First-principles data

With r²SCAN+rVV10 with HSE06 band edges, we obtain for CoAsS(120) (Pca21) on AlWO4(20-1) (C2/m) a ΔE_v (CoAsS relative to AlWO4) of 0.75 eV and a ΔE_c (CoAsS relative to AlWO4) of 0.20 eV.
With r²SCAN+rVV10, we obtain for Mo(110) on SnO2(101) (remark: the interface didn't stay intact) a vertical distance across the interface of 1.06 Å.
With r²SCAN+rVV10 with HSE06 band edges, we obtain for CdSe(10-10) (P63mc) on MgB4(100) (Pnma) a ΔE_v (CdSe relative to MgB4) of -1.96 eV and a ΔE_c (CdSe relative to MgB4) of -1.18 eV.
With r²SCAN+rVV10, we obtain for Cu2SnTe3(010) (Imm2) deposited on CuAlS2(110) (I-42d) (remark: this method failed a lab check: work of separation) a W_sep of 0.35 J m⁻².
With r²SCAN+rVV10, we obtain for Ti(0001) on ZnO(10−10) (remark: this method failed its lab check) a W_sep of 3.22 J m⁻², a work of adhesion (lesser of the work of separation and twice the metal surface energy) of 3.22 J m⁻² and a Young–Dupré contact angle of 70 degrees.
With HSE06+SOC, we obtain for GaAs0.25P0.75/AlAs0.125P0.875 on AlAs0.125P0.875(001) a ΔE_c (AlAs0.125P0.875 relative to GaAs0.25P0.75) of -0.593 eV, a ΔE_v (GaAs0.25P0.75 relative to AlAs0.125P0.875) of 0.674 eV, a calculated bandgap of GaAs0.25P0.75 of 2.089 eV and a calculated bandgap of AlAs0.125P0.875 of 2.169 eV.
Calculations on TaN(10-10) (P-6m2) deposited on FeAl6(001) (Cmcm) with r²SCAN+rVV10 yield a W_sep of 1.99 J m⁻², a shortest interatomic distance across the interface of 1.81 Å and a ΔΦ (TaN relative to FeAl6) of 0.95 eV.
With r²SCAN+rVV10 with HSE06 band edges, we obtain for BaTiO3(110) (P4mm) on InGaP2(100) (P-4m2) [zincblende (110)] a ΔE_v (BaTiO3 relative to InGaP2) of -3.10 eV and a ΔE_c (BaTiO3 relative to InGaP2) of -1.60 eV.
Calculations on HgCdTe2(112) (P-4m2) [zincblende (110)] deposited on CdZnTe2(112) (P-4m2) [zincblende (110)], coincidence cell 4 with r²SCAN+rVV10 yield a W_sep of 0.71 J m⁻², a shortest interatomic distance across the interface of 2.64 Å and an interface dipole potential step of -0.10 eV.
With r²SCAN+rVV10 with HSE06 band edges, we obtain for ZnTe(111)B (F-43m) on Ga2O3(0001) (R-3c) a ΔE_v (ZnTe relative to Ga2O3) of 2.26 eV and a ΔE_c (ZnTe relative to Ga2O3) of -0.34 eV.
Calculations on In0.875Al0.125Sb/In0.875Ga0.125Sb on In0.875Al0.125Sb(110) with HSE06+SOC (remark: a layer has next to no gap) yield a ΔE_c (In0.875Ga0.125Sb relative to In0.875Al0.125Sb) of -0.207 eV, a ΔE_v (In0.875Al0.125Sb relative to In0.875Ga0.125Sb) of -0.059 eV, a calculated bandgap of In0.875Al0.125Sb of 0.303 eV and a calculated bandgap of In0.875Ga0.125Sb of 0.037 eV.
Calculations on ZrS2(0001) (P-3m1) on InGaN2(010) (Pmc21) [wurtzite (10-10)] with r²SCAN+rVV10 with HSE06 band edges yield a ΔE_v (ZrS2 relative to InGaN2) of -0.75 eV and a ΔE_c (ZrS2 relative to InGaN2) of -0.67 eV.
Calculations on WN(10-12) (P-6m2) deposited on Zr3Ge(100) (P42/n) with r²SCAN+rVV10 yield a W_sep of 5.43 J m⁻², a shortest interatomic distance across the interface of 2.23 Å and a ΔΦ (WN relative to Zr3Ge) of 0.96 eV.
With r²SCAN with HSE06 band edges, we obtain for a CoSi/Si(100) Schottky contact, with interfacial Be (remark: this method failed its lab check) an electron barrier height of 0.48 eV and a hole barrier height of 0.64 eV.
With r²SCAN+rVV10, we obtain for Pd(100) (Fm-3m) deposited on CoGa3(001) (P42/mnm) a W_sep of 4.56 J m⁻², a shortest interatomic distance across the interface of 2.43 Å and a ΔΦ (Pd relative to CoGa3) of 1.03 eV.
Calculations on PtO2(010) (Pnnm) deposited on MoSe2(0001) (P63/mmc) with r²SCAN+rVV10 yield a W_sep of 0.42 J m⁻², a shortest interatomic distance across the interface of 2.84 Å and an interface dipole barrier of 2.00 eV.
With r²SCAN+rVV10 with HSE06 band edges, we obtain for MgAl2Se4(0001) (R-3m) on Ca3AsN(110) (Pnma) a ΔE_v (MgAl2Se4 relative to Ca3AsN) of -2.06 eV and a ΔE_c (MgAl2Se4 relative to Ca3AsN) of -1.73 eV.
Calculations on an Au3Cu/AlAs(110) Schottky contact with r²SCAN with HSE06 band edges (remark: this method failed its lab check) yield an electron barrier height of 1.14 eV and a hole barrier height of 0.86 eV.
Calculations on amorphous SiO2/predominantly crystalline HfO2 with an oxide layer of 75% rubidium and 25% niobium with r²SCAN with HSE06's opening (remark: a learned potential made the glass) yield a calculated E_g(slab) of 4.002 eV.
With r²SCAN+rVV10 with HSE06 band edges, we obtain for a MoTe2(001) (P21/m) contact to HfO2(101) (P42/nmc) (remark: this method failed a lab check: a barrier's change between two metals on one substrate) an electron barrier height of 3.28 eV and a hole barrier height of 3.02 eV.
Calculations on an YCu2/Si(111) Schottky contact with r2SCAN yield an interface energy of -0.08 J m⁻².
With HSE06, we obtain for Mg substituting for Ge or Si at the Ge/Si(110) heterointerface (1.59·10¹⁴ at./cm²) an E(Si site, interior of Si) − E(main interface site) of 1.02 eV, an energy change on moving the impurity from the main interface site to a substitutional site in the second atomic layer of Ge of 0.00 eV and an E(Ge site, interior of Ge) − E(main interface site) of -0.07 eV.
With r²SCAN+rVV10, we obtain for R-3c CaCO3(21-34) on R-3 In6WO12(12-3-1) a W_sep of 1.12 J m⁻², a shortest interatomic distance across the interface of 2.08 Å and an interface dipole barrier of -0.08 eV.
With r²SCAN+rVV10, we obtain for PtSe2(0001) (P-3m1) deposited on TiO2(110) (P42/mnm) a shortest interatomic distance across the interface of 2.97 Å and an interface dipole barrier of -0.38 eV.